Calculated properties

| crystal | symmetry | case | theory | remark | principal ²⁷Al hyperfine value (smallest in size) [MHz] | principal ²⁷Al hyperfine value (middle in size) [MHz] | principal ²⁷Al hyperfine value (largest in size) [MHz] |
|---|---|---|---|---|---|---|---|
| α-Al2O3 | R-3c | La on Al's site next to interstitial O, charge -1, spin 1/2, about C1 symmetry, nucleus: Al with 6 O at 1.80 to 2.05 Å, 2.41 Å from the atom with the most spin | HSE06 | this charge is never the stable one; the isotropic part lacks core polarization | -12.6 | -15.3 | -15.7 |
| w-AlN | - | Sc_Al–Va_N center, charge -2, spin 1/2, about C1 symmetry, nucleus: Al with 3 N at 1.93 to 1.96 Å, 2.77 Å from the atom with the most spin | HSE06 | the isotropic part lacks core polarization | -12.4 | -26.7 | -32.4 |